Simulation summary

[DD-PBE0 on HSE06 geometries] wurtzite AlN in P63mc, Be on Al's site next to Ge on Al's site, charge -1, spin 1/2, about Cs symmetry, nucleus: N with 1 Be at 1.79 Å, 2 Al at 1.89 Å and 1 Ge at 1.95 Å, 1.95 Å from the atom with the most spin (remark: this charge is never the stable one): ¹⁴N isotropic hyperfine coupling constant = 57.4 MHz, axial part b of the ¹⁴N hyperfine interaction (A∥ = a_iso + 2b) = 6.68 MHz, ¹⁴N quadrupole coupling constant e²qQ/h = 1.68 MHz, net spin within the atom's Voronoi cell = 0.137 electrons
[r²SCAN] cubic BeTe (beryllium telluride) in F-43m, #216, brittle cleavage parallel to the (111) crystallographic plane, stepped cleavage, 8.01 × 8.01 Å surface cell, γ = 60° (remark: not checked against measurements; may depend on the slab's thickness): relaxed W_sep (two-surface total, lowest-energy r2SCAN geometry found) = 1.25 J/m^2
[rev-vdW-DF2] elementary step SiH2Cl2* → SiHCl2* + H* on the Pt-precovered (17.7 per nm²) Si-terminated PtSi(011) surface, axes b < a < c, simulation cell of 1.58 nm² in the surface plane (remark: this method missed its lab check on clean surfaces' barriers): Ea,app (from the gas-phase reactant) = -0.62 eV
[r²SCAN] amorphous In-Ga oxide (In:Ga = 1:1), O atom (bonded to 3 In and 1 Ga; to 2 In and 1 Ga without the defect; 2.92 Å from the defect) at an O vacancy with one H 3.7 Å away (charge -1; as H on metal; the missing O was bonded to 1 In and 2 Ga; the metals nearest to the vacant site are In at 1.5 Å, In at 2.0 Å, In at 2.4 Å, In at 3.3 Å and Ga at 3.3 Å) (remark: such values missed their lab check; a learned potential made the glass; it may ionize in a larger cell; metals trap two of the electrons, and in HSE06 such forms are almost never as stable as charge +1): C_Q(¹⁷O) = 1.36 MHz, quadrupolar asymmetry parameter ηQ = 0.07
[PBEsol] tetragonal intermetallic CuAl2 in I4/mcm, #140, W randomly substituted for Al, defect-to-lattice-site ratio 6.2:100, corresponding to 9% of the aluminum positions: density of states at the Fermi level = 0.37 states/(eV atom)
[ωB97M-V//ωB97X-D3(BJ)] reaction intermediate of RhCl3 + GeH4 → RhHCl2 + GeH3Cl (ligand exchange, gas phase), on the singlet surface, with no reacting bonds present except the existing Rh–Cl and the new Rh–H (remark: not checked against measurements; a ground state's spin is unsure): 298 K enthalpy referenced to the isolated reactants = -84.1 kJ/mol
[ωB97M-V//ωB97X-D3(BJ)] gas-phase dissociation BCpMe2⁺ → BMe2⁺ + Cp (remark: not checked against measurements): dissociation energy D_0 = 1.57 eV
[r²SCAN+rVV10] Ru(0001)-p(2×2)-O (θ = 1/4, hcp sites), C atom (in C8H20N2Si; bonded to 2 H, N and C; C-N 1.50 Å, C-C 1.52 Å; one of 2 alike) of reacted SiH2(NEt2)2 (split into C8H20N2Si (on O and Ru) and 2 × H (on Ru)), θ = 0.57 nm⁻² (remark: other products may be lower): C-H bond length (min) = 1.09 Å, longest C–H bond length = 1.10 Å, Δz above the uppermost heavy atom of the adsorbate-free surface = 2.0 Å
[ωB97M-V/C-PCM//B3LYP-D4] neutral Si–N bond hydrolysis in Si(CH3)2(NH2)–NHSiH3 (SiCN cluster model) in water, pure water, 3 explicit water molecules added, via the associative pathway (remark: this method missed its lab check; the change with temperature is unreliable; rough, as its top isn't a saddle; ωB97M-V's Si-N barriers are far below those from measured etch rates): log10 of the Eyring rate constant per bond (s⁻¹) in pure water at 80 °C = -1.8, log10 of the Eyring rate constant per bond (s⁻¹) in pure water at 160 °C = -0.8
[HSE06] m-HfO2, Ir interstitial defect (Ir(i)), charge 0, spin 1/2, about C1 symmetry, nucleus: Ir with 4 O at 2.07 to 2.47 Å and 4 Hf at 2.51 to 2.83 Å, part of the defect and with the most spin (remark: transition-metal guests' couplings missed their lab check; this charge is never the stable one; much of the isotropic part may be the PAW potential's error; the PAW potential made test molecules' isotropic parts too large; the orbital term is left out, and may be large; the isotropic part lacks core polarization; in a test radical the isotropic part was over 25% off the all-electron value): isotropic ¹⁹³Ir hyperfine coupling a = 204 MHz
[transition-state theory with Eckart tunneling on ωB97M-V//ωB97X-D3(BJ)] reaction of W(NH2)2F4 with NH3 to form W(NH2)3F3 and HF in the gas phase (remark: this method missed its lab check on rates): base-10 logarithm of the high-pressure-limit probability of reaction per collision at 100 °C = -15.7, base-10 logarithm of the high-pressure-limit probability of reaction per collision at 200 °C = -13.5, base-10 logarithm of the high-pressure-limit probability of reaction per collision at 300 °C = -12.1, base-10 logarithm of the high-pressure-limit probability of reaction per collision at 400 °C = -11.1
[HSE06 on r²SCAN geometries] amorphous InGaZnO4, Ga atom (bonded to 4 O; 3.99 Å from the defect) at interstitial H (charge -1; as H on metal; nearest metals In at 1.8 Å, In at 2.2 Å, Zn at 2.4 Å, Ga at 3.1 Å and Ga at 3.3 Å) (remark: such values missed their lab check; a learned potential made the glass; usually not the lowest form at this charge; includes a lasting rearrangement of the glass): gallium-71 quadrupolar coupling C_Q = -18.6 MHz
[HSE06] zinc-blende InP in F-43m, Tc on In's site, in its lowest form at each charge: change in defect formation energy at -1.5% volumetric strain under hydrostatic deformation, charge state 0 = -103 meV, change in defect formation energy at +1.5% volumetric strain under hydrostatic deformation, charge state 0 = 100 meV, change in defect formation energy at -2% biaxial strain in the (001) plane for charge state 0 = -126 meV, change in defect formation energy at +2% biaxial strain in the (001) plane for charge state 0 = 126 meV, formation energy change ΔE_form of the defect in charge state 0 (uniaxial stress ∥ [110], -1% strain) = -31 meV, formation energy change ΔE_form of the defect in charge state 0 (uniaxial stress ∥ [110], +1% strain) = 31 meV
[RPBE] Sn4/Ag(111), lowest-energy structure found, unreacted with the surface (remark: the same calculation in r2SCAN+rVV10 missed its lab check): binding energy per atom relative to isolated adatoms (positive = bound) = 0.58 eV, adatom detachment energy (one atom, final state an isolated adatom) = 0.73 eV, Eb = (E_slab + n E_atom − E_cluster/slab)/n = 2.83 eV, dissociation energy into adsorbed 2-atom and 2-atom clusters = 0.92 eV
[r²SCAN] additional silver atom in the amorphous Ta2O5 matrix, charge state +1, EF at midgap, averaged over the lowest-energy site of each cell (remark: not checked against measurements; a learned potential made the glass; the glass settled further in some cells): solution energy relative to bulk Ag = 0.20 eV, formation energy with μ_Ag set to the energy of an isolated Ag atom = -2.67 eV
[HSE06] a Si dangling bond (backed by three N) with As in place of the Si near the interface of Si3N4 on the polar faces of Al0.25Ga0.75N, 5.1 Å into the amorphous Si3N4 from interface 2, the N face, (000-1), of Al0.25Ga0.75N against Si3N4 (remark: one site in one model; not checked against measurements): passivation reaction energy (negative if exothermic) exchanging atoms with grey As and Si (Fermi level at mid-gap of Al0.25Ga0.75N) = 0.90 eV
[PBEsol] RP-type layered perovskite Ba4Ti3O10, (001) film at +2% biaxial strain, space group Fmm2, the ideal Ruddlesden-Popper cell's axes a ≤ b, single domain at 0 K and fixed strain (remark: the same calculation in r2SCAN+rVV10 missed its lab check; the cell is polar, so this may be a frozen ferroelectric's response): lowest eigenvalue of ε(0) = 25.5, intermediate principal static dielectric constant = 29.9, ε_static (largest eigenvalue) = 40.1
[ωB97M-V/SMD//B3LYP-D4] reaction SiF3-OGa(OH)2(H2O) + HF (aqueous Si–O cleavage, Ga silicate cluster model), associative attack at 1 molar etchant, with 3 more water molecules included explicitly (remark: this method missed its lab check; the change with temperature is unreliable; the metal has fewer neighbors than in many solids, so may react far more easily than its film; the metal may hold too few waters; forms with a further bridge, which can be much lower, were left out): Gibbs free energy of activation ΔG‡ at 80 °C for the greatest climb from the reactants or any previously reached minimum = 35.3 kJ/mol, log10 of the per-bond transition state theory rate in s⁻¹ at 80 °C in 1 M etchant = 7.6
[r²SCAN+rVV10] a-Si3N4 with 4.3 NH2/nm² and 4.3 NH/nm², etch step (*N)SiF3 + HF(g) + HF(g) → *NH + HF(g) + SiF4(g) (HF breaking the last Si-N back bond, with a second HF as the proton's relay; once the site has reacted with 2 HF), at the Si atom initially coordinated to three F at 1.57, 1.58 and 1.59 Å and one N at 1.68 Å, breaking the 1.68 Å bond, 1.16 nm² supercell (remark: not checked against measurements; a better way to the gas may need less; its edge-sharing tetrahedra may be unusually reactive; one patch of a glass that a learned potential made; one site of one small amorphous model; the by-product is still bonded; the reference surface relaxed to a lower form; the surface is metastable, as it has a lower form): desorption energy E_des of both gas-phase products = 0.82 eV
[harmonic transition-state theory on optB88-vdW//rev-vdW-DF2] reaction Si3H8* → SiH3SiH2* + SiH3* on Ru/Si-terminated CsCl-type RuSi(110) precovered with 3.1 PF3 per nm², simulation cell of 0.97 nm² in the surface plane (remark: the same calculation in rev-vdW-DF2 missed its lab check on clean surfaces' barriers; an adsorbate has partly split; it may split as it lands; the saddle has no imaginary mode on a rigid slab; the barrier may be too low, as DFT didn't follow the whole path): log10 of the forward rate constant in s⁻¹ at 200 °C = 1.3, log10 of the forward rate constant in s⁻¹ at 300 °C = 3.3, log10 of the forward rate constant in s⁻¹ at 400 °C = 4.6
[HSE06 on r²SCAN geometries] S-substituted AlP (F-43m, 1.56% S occupancy on the P site, 3.8×10²⁰ cm⁻³), non-SOC calculation, ordered array of neutral impurities, host at its undoped r2SCAN lattice constants (remark: not checked against measurements): electron Fermi energy referenced to the conduction band edge = 0.237 eV
[r²SCAN on r²SCAN+rVV10 geometries] hydroxylated α-Al2O3(0001), with 15.3 bridging OH per nm², surface O atom (bonded to H and 2 Al, and to Ti of the adsorbate; level with the adsorbate-free surface's top heavy atom) beside the adsorbed product of the step O-H* + O-TiCl3* → (O)2TiCl2* + HCl (earlier: TiCl4 binds at O-H and loses Cl as HCl), coverage 0.73 per nm² (remark: the product may have lower forms): Bader charge on O in the ground state = -1.46 e, Bader charge on core-ionised O, counting the hole's positive charge = -0.92 e
[r²SCAN+rVV10 on rescaled r²SCAN geometries] tetragonal intermetallic NbAl3 in I4/mmm, #139, N interstitial defect (N(i)), p(NH3) = p(H2) = 1 bar, assuming no compound formation (remark: not checked against measurements): log10 of the nitrogen solubility (atoms per host atom) at 100 °C = -15.9, log10 of the nitrogen solubility (atoms per host atom) at 400 °C = -8.4, log10 of the nitrogen solubility (atoms per host atom) at 800 °C = -4.7
[r²SCAN] C interstitial near the interface of SiO2 on the (0001) and (000-1) faces of 4H-SiC, model 3, 4.9 Å into a-SiO2 from interface 1 (Si-face 4H-SiC(0001)/SiO2), coordinated by 1 O and 1 Si in charge state +2, by 1 O and 2 Si in charge state -1 (remark: one site in one model; one charge is only metastable; includes a wider rearrangement of the stack; the same calculation in HSE06 missed its lab check): defect level (+1/0) above EV of 4H-SiC = -0.14 eV
[transition-state theory on PBEsol with r²SCAN+rVV10's prefactor] Cr/m-ZrO2(-111) (single adatom, clean surface) (remark: the same calculation in r2SCAN+rVV10 missed its lab check on barriers; assumes that the spin changes freely along the path): single-path hopping rate in the most favourable direction at 25 °C = 3.1e-07 s⁻¹, single-path hopping rate in the most favourable direction at 100 °C = 0.0034 s⁻¹, single-path hopping rate in the most favourable direction at 250 °C = 140 s⁻¹, single-path hopping rate in the most favourable direction at 400 °C = 51000 s⁻¹
[r²SCAN+rVV10] hydroxylated anatase TiO2(001) with 4.7 terminal OH/nm², reaction O-H* + ZrCp(NMe2)3 → O-Zr(C5H5)(NMe2)2* + HNMe2 (first ligand exchange), 1.28 nm² slab cell: new Zr-O bond length in the product = 2.17 Å
[r²SCAN+rVV10] freestanding (-111)-oriented monoclinic Hf0.5Zr0.5O2 (P21/c) thin film with a thickness of 6 cation layers, Hf–Zr alternating planes, no adsorbates, 2 Gd_Hf + 1 V_O / 44 Å², dopants in the outermost cation layer (remark: not checked against measurements): average change in bond vectors upon doping, cation layer 1 counted from the surface near the dopants = 0.46 Å, average change in bond vectors upon doping, cation layer 2 counted from the surface near the dopants = 0.08 Å, average change in bond vectors upon doping, cation layer 3 counted from the surface near the dopants = 0.02 Å, average change in bond vectors upon doping, cation layer 4 counted from the surface near the dopants = 0.01 Å, average change in bond vectors upon doping, cation layer 5 counted from the surface near the dopants = 0.01 Å, average change in bond vectors upon doping, cation layer 6 counted from the surface near the dopants = 0.00 Å
[harmonic transition-state theory on rev-vdW-DF2] elementary step SiCl4* → SiCl3* + Cl* on the EtCp-precovered (3.4 per nm²) Si-terminated CoSi2(111) surface, simulation cell of 1.49 nm² in the surface plane (remark: this method missed its lab check on clean surfaces' barriers; the layer has a lower arrangement that the search missed; the barrier may be too low, as DFT didn't follow the whole path; may be too fast, as any rise to the separated fragments isn't counted): log10 of the forward rate constant in s⁻¹ at 200 °C = -4.3, log10 of the forward rate constant in s⁻¹ at 300 °C = -1.2, log10 of the forward rate constant in s⁻¹ at 400 °C = 0.9, log10(reaction probability per collision from the gas) at 300 °C, site blocking by the layer ignored = -14.1
[r²SCAN+rVV10 on r²SCAN geometries] interstitial Mg atom in borosilicate glass with a B:Si ratio of 4:15, averaged over the lowest-energy site in each cell (remark: not checked against measurements; the glass is a bond-switching model): (2+/0) transition level above the valence band = 3.48 eV
[rev-vdW-DF2] MoH2Cp2 adsorbed on Mo(110) precovered with 10.3 CO per nm², simulation cell of 1.75 nm² in the surface plane (remark: an adsorbate's ring lies on the surface, and has nearly left its metal; an adsorbed state may be short-lived): q_ads (Bader) = -0.31 e, work function change upon adsorption, ΔΦ = -0.92 eV, top harmonic vibrational frequency of the adsorbed species = 3201 cm^-1
[r²SCAN+rVV10] AlN:Zn,Hf (8.33 and 8.33 cat%, respectively), layered hexagonal structure with the layers fixed flat, epitaxial constraint: wurtzite-phase (0001), biaxial strain -2%, single quasirandom configuration, Al40Zn4Hf4N48 (remark: not checked against measurements): energy above the wurtzite film = 508.0 meV per formula unit
[r²SCAN with semicore states] amorphous In-Ga-Zn oxide (In:Ga:Zn = 1:3:6), Zn atom (bonded to 4 O at 1.91 to 2.50 Å), defect-free, quenched sample 6 (remark: such values missed their lab check; a learned potential made the glass): QCC C_Q for Zn-67 = 37.6 MHz